| Formula | Symmetry | Case | Theory | Remark | Result |
|---|---|---|---|---|---|
| tetragonal SrSnO3 | I4/mcm | -1.2% uniaxial strain along [110] | r2SCAN meta-GGA | - | median optical transition energy 9.595 eV; strain energy 1.551 meV per atom; σ (uniaxial, tension positive) -2.900 GPa |
| Rb2LiNiF6 | Fm-3m, No. 225 | no spin | r2SCAN meta-GGA | - | mean density of states in a window of roughly ±0.4 eV centred on E_F 0.520 states/eV per atom |
| double perovskite Ba2ZnMoO6 | - | - | DFT (PBEsol) | - | photon energy at which the absorption coefficient reaches 10 μm⁻¹ 2.655 eV; reflectance (589 nm) 20.72 %; refractive index at 589 nm 2.671; Im(ñ) at 589 nm 0.000; refractive index at 193 nm 2.356; Im(ñ) at 193 nm 0.821 |
| In8P7Sb | P-4m2, No. 115 | - | DFT (PBEsol) | doubtful: the gap is so narrow that the bands may be inverted | electron band mass 0.03 m₀ |
| TaNbMo2 | Pmmm, No. 47 | -3% biaxial strain in the (010) plane | MACE-MPA-0 (machine-learned potential) | - | average volume per atom 16.3 Å³ per atom |
| TiCo6Al6 | Immm, No. 71 | +2% biaxial strain in the (001) plane, other dimensions held | DFT (PBEsol) | - | average nearest-neighbor distance 2.474 Å; d_min(Ti–first shell) 2.677 Å; first-shell Ti bond distance (max.) 3.168 Å |
| V6RhPd | Pm-3, No. 200 | - | DFT (PBEsol) | - | softest optical mode frequency at q = 0 (negative if unstable) 121.9 1/cm |
| SrO6Br2 | C2/c, No. 15 | on the lattice of BaO6Br2 | PBE0 | - | calculated band gap 6.94 eV |
| LaF2I | R-3m, No. 166 | - | r²SCAN+D3(BJ) | - | length of lattice vector a 4.208 Å; cell parameter along the c axis 34.54 Å; D_calc 5.715 g/cm^3; average nearest-neighbor distance 2.650 Å; d_min(La–first shell) 2.415 Å; first-shell La bond distance (max.) 2.667 Å |
| MoReTe4 | Pmmn, No. 59 | - | rev-vdW-DF2 | - | length of lattice vector a 3.423 Å; b lattice parameter 14.48 Å; cell parameter along the c axis 6.199 Å; D_calc 8.564 g/cm^3; average nearest-neighbor distance 2.701 Å |
| Hf3ZrS5Te3 | P3m1 | +1.6% biaxial strain in the (0001) plane | r²SCAN+D3(BJ) | - | length of lattice vector a 3.803 Å; cell parameter along the c axis 24.80 Å; D_calc 6.253 g/cm^3; average nearest-neighbor distance 2.639 Å; d_min(S–first shell) 2.538 Å; first-shell S bond distance (max.) 2.578 Å |
| C14H18Br2At2N2 | P-1 | - | PET-MAD-S 1.6 (machine-learned potential) | without LO-TO splitting | ω_max(Γ) 3179 1/cm |
| Yb3Ag2HgGe3 | Ima2, No. 46 | - | DFT (PBEsol) | - | total energy with respect to the Amm2-ordered phase 4.126 meV per atom |
| rock-salt InAs | Fm-3m | - | HSE06 hybrid DFT | - | mean density of states in a window of roughly ±0.2 eV centred on E_F 0.461 states/eV per atom; mean Fermi velocity ⟨v_F⟩ 9.643 10⁵ m/s |
| CaFeTeO6 | P312, No. 149 | spins 120° spiral | LDA+U | doubtful | total energy with respect to the ferromagnetically initialised state 3.854 meV per Fe atom |
| PdAu2Fe4 | Cmmm, No. 65 | - | DFT (PBEsol) | - | D_calc 12.40 g/cm^3; average nearest-neighbor distance 2.513 Å; length of lattice vector a 2.899 Å; b lattice parameter 23.53 Å; cell parameter along the c axis 2.841 Å; average Pd-site bond length (14 nearest neighbors) 2.731 Å |